Simulation summary

At the DFT-HSE06 level, La₄Ge₂SSe [No. 65] shows a lowest optical phonon at the zone centre (negative if imaginary) of 79.56 cm⁻¹.
At the SG4 level, Hf2FeIn [P4/mmm] shows a lowest optical phonon at the zone centre (negative if imaginary) of 55.39 cm⁻¹.
According to PET-OMat-S (machine-learned potential), ordered PbS₀.₆₂₅Se₀.₃₇₅ [No. 12] (ordered C2/m structure with 46% unlike-atom pairs) has a lowest optical phonon at the zone centre (negative if imaginary) of 25.75 cm⁻¹.
At the DFT-PBEsol level, MgCoNi₂B [No. 123] shows a lowest optical phonon at the zone centre (negative if imaginary) of 87.92 cm⁻¹.
At the GFN1-xTB (tight binding) level, Ga₅NAs₄ [No. 44] shows a lowest optical phonon at the zone centre (negative if imaginary) of 53.39 cm⁻¹.
According to DFT-PBEsol, YRh₂B₂C [No. 139] (external pressure of 10 GPa) has a lowest optical phonon at the zone centre (negative if imaginary) of 114.9 cm⁻¹.
At the DFT-PBEsol level, Zr₃NbMg₂C₂ [No. 156] shows a lowest optical phonon at the zone centre (negative if imaginary) of 34.13 cm⁻¹.
At the DFT-HSE06 level, ErNiAs [F-43m] shows a lowest optical phonon at the zone centre (negative if imaginary) of 177.9 cm⁻¹.